DFT results

Calculations on the Fe-Co-Ir compound Fe13CoIr2 (space group P4/mmm, no. 123) with DFT (r2SCAN) yield an average DOS within approximately ±0.4 eV of the Fermi level of 0.559 states/eV per atom, a spin polarisation of the electronic states near the Fermi level of -32.98 %, a G_H of 92.67 GPa, a VRH-averaged elastic modulus E of 241.3 GPa, an elastic tensor component C11 of 287.4 GPa and an elastic tensor component C12 of 164.8 GPa.

With MACE-MPA-0+D3(BJ) (machine-learned potential), we obtain for wolframite-type gallium tantalate a G_H of 85.07 GPa, a VRH-averaged elastic modulus E of 222.5 GPa, a Hill-averaged Poisson ratio of 0.308, a longitudinal wave velocity of the polycrystalline aggregate of 6.166 km s⁻¹, an isotropic aggregate V_S of 3.248 km s⁻¹ and an elastic Debye temperature θ_D of 489.1 K.

With PET-OMat-S (machine-learned potential), we obtain for the Sc-Ir-Al compound Sc5Ir6Al (space group Immm, no. 71) a G_H of 75.30 GPa, a VRH-averaged elastic modulus E of 196.8 GPa, a Hill-averaged Poisson ratio of 0.307, a longitudinal wave velocity of the polycrystalline aggregate of 4.761 km s⁻¹, an isotropic aggregate V_S of 2.514 km s⁻¹ and an elastic Debye temperature θ_D of 329.9 K.

With DFT (PBEsol), we obtain for the Cu-Ga compound Cu3Ga (space group Pm-3m, no. 221) a volume per atom of 12.0 Å3/atom.

Calculations on the Pt-Cu compound PtCu8 (space group I4/mmm, no. 139) with EAM (force field) yield a lowest zone-center optical phonon frequency (negative if imaginary) of 114.2 1/cm.

Calculations on H3Se2 (space group P1, no. 1) with rev-vdW-DF2 yield a G_H of 5.05 GPa, a VRH-averaged elastic modulus E of 12.64 GPa and a Hill-averaged Poisson ratio of 0.250.

Calculations on the manganese hafnium silicide Mn2Hf3Si4 (space group C2/m, no. 12) with DFT (PBEsol) yield an average DOS within approximately ±0.2 eV of the Fermi level of 0.547 states/eV per atom.

Calculations on Mo3Ru3Ga2 (space group R3m) (+2% biaxial strain in the (0001) plane) with DFT (PBEsol) yield an average DOS within approximately ±0.2 eV of the Fermi level of 0.478 states/eV per atom, an E(ε) − E(0) of 13.72 meV/atom and an avg. in-plane stress (+ = tension) of 7.542 GPa.